Computed values

Crystal  Symmetry  Case  Method  Remark  Calculated energy band gap [eV]
Nb₅Mo  P4/mmm  (110) facet, t_film = 4.6 Å  r2SCAN meta-GGA  -  0.00
HBiSe₂O₆  Cmc2₁  2D form, 1L  HSE06+D3(BJ)  -  4.97
LiUN2  I41/amd  (001) surface, 16.5 Å film  HSE06 hybrid DFT  doubtful  1.62
CsGaBr₄ (cesium tetrabromogallate)  Pnma  -  DFT (PBEsol)  -  3.31
BaSiTe₃  P1̄  (100) facet, t_film = 22.6 Å  DFT (PBEsol)  -  0.95
HfTaS₂Se₂  C2/m  2D form, 1L  HSE06+D3(BJ)  -  0.00
Pt2Ga3  C2/m  -  HSE06 hybrid DFT  -  0.00
ZrSnS₂Se₂  Pmn2₁  2D form, 3-layer  HISS  -  0.80
RuIr2Si2  P-3m1  (11-20) surface, 11.9 Å film  vdW-DF-C09  -  0.00
Yb2OS2  P21/c  (010) surface, 13.4 Å film  HSE06 hybrid DFT  4f levels left out  3.47
Rh₃Co₇  Amm2  (110) facet, t_film = 3.9 Å  r2SCAN meta-GGA  -  0.00
LiSrAs  Pnma  (010) surface, 4.5 Å film  BEEF-vdW  -  0.43
TaCoCuAl  P4mm  (110) facet, t_film = 4.0 Å  HSE06 hybrid DFT  -  0.00
Mg₄La₂IrRh  Amm2  (010) facet, t_film = 8.3 Å  DFT (PBEsol)  -  0.00
SbAsO₃  P2₁/c  2D form, 2-layer  r²SCAN+D3(BJ)  -  4.12
La₂FeAlO₆  I4/m  (100) facet, t_film = 8.1 Å  WC  not the ground state  0.30